DFT results

CuAl2SbO6 in P-1, triclinic by r²SCAN+rVV10 → volume 10.0 Å³ per atom
Mn2PdBi2 in P3m1, trigonal by r²SCAN+rVV10 → net moment 0.77 μB per atom
CuIr2O6 in C2/m, monoclinic by r²SCAN+U+rVV10 → calculated least direct gap 0.34 eV
PtTcO4 in I41md, tetragonal, (111) face by r²SCAN → surface energy 1.51 J/m²
U2Co3Al in R-3m, rhombohedral by r²SCAN → energy of formation -0.18 eV per atom
MgSiF6 in R-3, rhombohedral by r²SCAN → density 3.08 g/cm³, energy above competing phases -60 meV/atom, cohesive energy 5.07 eV/atom
AgInS2 in Pna21, orthorhombic, (100) face by r²SCAN → surface energy 0.44 J/m²
hexagonal FeInO3 in P63/mmc, (21-30) surface by r²SCAN+U → surface energy 1.38 J/m²
Na2FeAlMo2O10 in P-6m2, hexagonal by r²SCAN+U → bulk modulus 73 GPa
Ca3TeSe2 in P-3m1, trigonal by r²SCAN → energy of formation -2.17 eV per atom
BPO4 in C2221, orthorhombic by HSE → calculated band gap 9.00 eV
LaIn3O6 in P212121, orthorhombic by r²SCAN → energy of formation -2.30 eV per atom